Computed values

r²SCAN+U run on Co₂O₈SrV₂ (I4₁cd) finished: energy of formation = -2.31 eV/atom
r2SCAN run on Cu₄Ga₆La (P6̄m2) finished: energy of formation = -0.29 eV/atom
r2SCAN run on B₄Fe₉Rh₃ (Pm) finished: energy of formation = -0.20 eV/atom
r²SCAN+rVV10 run on Cl₆Fr₂Nb (Fm3̄m) finished: energy of formation = -2.03 eV/atom
r²SCAN+rVV10 run on (NH4)2SiF6 (P63mc) finished: energy of formation = -1.77 eV/atom; vs measured: (NH4)2SiF6 (Fm-3m): formation enthalpy = -629.7 kcal/mol, or -1.606 eV/atom (298 K)
r²SCAN+U run on La₁₈Ni₁₂O₄₁ (Cm) finished: energy of formation = -2.82 eV/atom
r2SCAN run on V12GaAs3 (Pmmm) finished: energy of formation = -0.45 eV/atom
r2SCAN run on In₉Sn₂Sr₃ (Immm) finished: energy of formation = -0.39 eV/atom
r2SCAN run on CuLa₂Zr (Cmmm) finished: energy of formation = -0.01 eV/atom
r2SCAN run on AsMg₂O₇P (Cm) finished: energy of formation = -2.40 eV/atom
r2SCAN run on AlNi₄V (C2/m) finished: energy of formation = -0.32 eV/atom
r2SCAN run on Mg₂S₈Sc₃V (R3̄m) finished: energy of formation = -1.86 eV/atom